Simulation summary

scandium silver antimonide ScAg₂Sb (space group P4/mmm), Ta atom occupying a Sc lattice site, 1 of 8 replaced / HSE06 / D(E) averaged from about 0.4 eV below to about 0.4 eV above E_F: 0.261 states/eV per atom
calcium copper iridium oxide CaCu₃Ir₄O₁₂ (space group Im-3), Fe atom occupying a Cu lattice site, 1 of 6 replaced / TM (remark: doubtful: the average over energy may be far from the value at the Fermi level itself, and can even change the other way) / D(E) averaged from about 0.4 eV below to about 0.4 eV above E_F: 0.577 states/eV per atom
lithium thallium titanium chloride LiTl₂TiCl₆ (space group P-3m1), (10-10) surface, film thickness 17.8 Å / PET-OMat-S (machine-learned potential) / surface energy γ: 0.0 J/m²
Sr₂ZnAsBi (space group Cmc2₁), neutral Sr vacancy (10-fold site), 30-atom supercell, elemental reference states / optB88-vdW (remark: doubtful: it includes the strain energy of another functional's geometry) / ΔE_f: 3.5 eV
Ge₂Si(100) surface (space group P2/m), H-passivated thin film, t = 10.3 Å / GGA-PBEsol / surface formation energy with respect to the bulk and H₂ molecules: 0.426 J/m²
indium bismuth selenide In₃Bi₃Se₈ (space group R-3m), Te atom occupying a Bi lattice site, 1 of 6 replaced / BEEF-vdW / D(E) averaged from about 0.4 eV below to about 0.4 eV above E_F: 0.255 states/eV per atom
intermetallic ScNi₂Al₂ (space group P4/nmm) / r2SCAN+rVV10 / average volume per atom: 15 Å^3/atom
barium aluminum tin hydride BaAlSnH (space group P3m1), (11-20) surface, film thickness 4.6 Å / r2SCAN+rVV10 / valence band maximum below the vacuum level: 3.8 eV